Computed values

Task: estimate the HSE06 result for the H_i–Si_Hf complex in baddeleyite-type hafnia (net spin moment: 1 μB for charge 0, 0 μB for charge -1) (remark: one charge is never the lowest (negative U); the host also self-traps holes; such energies were too low in their lab check).
Answer: classical (Franck-Condon) emission energy for radiative hole capture at charge -1 0.22 eV and optical ionization energy (vertical) for hole detrapping from charge 0 5.11 eV

Q: What does DD-r²SCAN give for Ti-site vanadium in rutile (titania) (net spin moment: 0 μB for charge +1, 1 μB for charge 0) (remark: depends on the cell's size; such values missed their lab check)?
A: The vertical emission energy for radiative electron capture at charge state +1 is 0.41 eV and the vertical photoionization energy for electron emission from charge state 0 is 2.86 eV.

Task: estimate the HISS result for the H_i–Al_C complex in diamond (carbon) (net spin moment: 1 μB for charge -1, 0 μB for charge -2) (remark: the pair isn't bound at some charges; such values missed their lab check).
Answer: vertical emission energy for radiative electron capture at charge state -1 0.33 eV, vertical photoionization energy for electron emission from charge state -2 0.82 eV, classical (Franck-Condon) emission energy for radiative hole capture at charge -2 5.20 eV and optical ionization energy (vertical) for hole detrapping from charge -1 5.69 eV

Task: estimate the r2SCAN result for P_Se in 2H-tungsten diselenide (net spin moment: 1 μB for charge 0, 0 μB for charge -1) (remark: depends on the cell's size; such energies were too low in their lab check).
Answer: vertical emission energy for radiative electron capture at charge state 0 0.99 eV, vertical photoionization energy for electron emission from charge state -1 1.02 eV, classical (Franck-Condon) emission energy for radiative hole capture at charge -1 0.06 eV and optical ionization energy (vertical) for hole detrapping from charge 0 0.09 eV

Task: estimate the DD-r²SCAN result for the V_Ga–Cd_Ga complex in wurtzite gallium(III) nitride (net spin moment: 1 μB for charge +1, 0 μB for charge 0) (remark: the same atoms are lower as another defect; such values missed their lab check).
Answer: vertical emission energy for radiative electron capture at charge state +1 1.64 eV, vertical photoionization energy for electron emission from charge state 0 2.95 eV, classical (Franck-Condon) emission energy for radiative hole capture at charge 0 0.74 eV and optical ionization energy (vertical) for hole detrapping from charge +1 2.05 eV

Task: estimate the r2SCAN result for a vacancy of B in BN (F-43m) (net spin 2 μB at charge -1 and 1 μB at charge -2) (remark: such energies were too low in their lab check).
Answer: vertical emission energy for radiative electron capture at charge state -1 2.28 eV, vertical photoionization energy for electron emission from charge state -2 3.00 eV, classical (Franck-Condon) emission energy for radiative hole capture at charge -2 1.99 eV and optical ionization energy (vertical) for hole detrapping from charge -1 2.72 eV

Task: estimate the HISS result for Ni on Y's site in cubic Y2O3 (Ia-3) (on the Y site with 6 O neighbours at a mean 2.28 Å, net spin 1 μB at charge 0 and 2 μB at charge -1) (remark: such values missed their lab check).
Answer: vertical emission energy for radiative electron capture at charge state 0 3.20 eV and vertical photoionization energy for electron emission from charge state -1 6.02 eV

Task: estimate the DD-r²SCAN result for C_O in A-type lanthana (spin magnetic moments of 1 and 0 μB in charge states +5 and +4, respectively, metastable in charge state +4) (remark: one charge is never the lowest (negative U); an unsure charge correction; such values missed their lab check).
Answer: vertical emission energy for radiative electron capture at charge state +5 1.51 eV and vertical photoionization energy for electron emission from charge state +4 4.74 eV

Q: What does DD-r²SCAN give for the Ni_i–As_Si complex in diamond cubic silicon (Fd-3m) (net spin moment: 0 μB for charge +1, 1 μB for charge 0) (remark: the pair isn't bound at some charges; depends on the cell's size; such values missed their lab check)?
A: The vertical emission energy for radiative electron capture at charge state +1 is 0.09 eV, the vertical photoionization energy for electron emission from charge state 0 is 0.12 eV, the classical (Franck-Condon) emission energy for radiative hole capture at charge 0 is 1.03 eV and the optical ionization energy (vertical) for hole detrapping from charge +1 is 1.06 eV.

Q: What does DD-r²SCAN give for the Zn_Ga–N_O complex in IGZO (InGaZnO4) (P2/m) (ordered-cation cell, O site, neighbours 2 Ga + 2 Zn, d_avg = 1.99 Å, M = 2 μB (q = 0), M = 1 μB (q = -1), metastable at q = -1) (remark: one charge is never the lowest (negative U); the pair isn't bound at some charges; such values missed their lab check)?
A: The vertical emission energy for radiative electron capture at charge state 0 is 1.26 eV, the vertical photoionization energy for electron emission from charge state -1 is 3.06 eV, the classical (Franck-Condon) emission energy for radiative hole capture at charge -1 is 1.02 eV and the optical ionization energy (vertical) for hole detrapping from charge 0 is 2.82 eV.

Task: estimate the HSE06 result for H_i in copper(I) oxide (Cu2O) (Pn-3m) (spin magnetic moments of 1 and 0 μB in charge states 0 and -1, respectively, metastable in charge state -1) (remark: such energies were too low in their lab check).
Answer: vertical emission energy for radiative electron capture at charge state 0 0.19 eV, vertical photoionization energy for electron emission from charge state -1 0.54 eV, classical (Franck-Condon) emission energy for radiative hole capture at charge -1 1.49 eV and optical ionization energy (vertical) for hole detrapping from charge 0 1.84 eV

Q: What does HSE06 give for N_O in baddeleyite (zirconium dioxide) (3-fold Zr-coordinated O site, mean distance 2.09 Å, total magnetic moment 1 μB for q = +2 and 0 μB for q = +1, metastable configuration for q = +2) (remark: one charge is never the lowest (negative U); the host also self-traps holes; such energies were too low in their lab check)?
A: The classical (Franck-Condon) emission energy for radiative hole capture at charge +1 is 0.39 eV and the optical ionization energy (vertical) for hole detrapping from charge +2 is 3.00 eV.

Q: What does DD-r²SCAN give for Ta on Hf's site next to interstitial H in HfZrO4 (Pc) (net spin 0 μB at charge -2 and 1 μB at charge -3) (remark: such values missed their lab check)?
A: The vertical emission energy for radiative electron capture at charge state -2 is 0.07 eV and the vertical photoionization energy for electron emission from charge state -3 is 1.65 eV.

Q: What does DD-r²SCAN give for Rh_Ga in monoclinic gallium(III) oxide (Ga site with O coordination number 6 and average bond distance 2.00 Å, supercell moment 2 μB for charge +2, 1 μB for charge +1) (remark: such values missed their lab check)?
A: The vertical emission energy for radiative electron capture at charge state +2 is 3.93 eV and the vertical photoionization energy for electron emission from charge state +1 is 5.46 eV.

Task: estimate the HSE06 result for N_O in zirconium orthosilicate (ZrSiO4) (I4_1/amd) (spin magnetic moments of 2 and 1 μB in charge states +3 and +2, respectively, metastable in charge state +2) (remark: one charge is never the lowest (negative U); the same atoms are lower as another defect; such energies were too low in their lab check).
Answer: vertical emission energy for radiative electron capture at charge state +3 2.88 eV, vertical photoionization energy for electron emission from charge state +2 6.35 eV, classical (Franck-Condon) emission energy for radiative hole capture at charge +2 0.10 eV and optical ionization energy (vertical) for hole detrapping from charge +3 3.58 eV

Q: What does HSE06 give for C on Si's site next to a vacancy of N in β-Si3N4 (P63/m) (on the N site with 3 Si neighbours at a mean 1.73 Å, net spin 1 μB at charge +2 and 0 μB at charge +1) (remark: one charge is never the lowest (negative U); such energies were too low in their lab check)?
A: The vertical emission energy for radiative electron capture at charge state +2 is 3.68 eV and the optical ionization energy (vertical) for hole detrapping from charge +2 is 2.08 eV.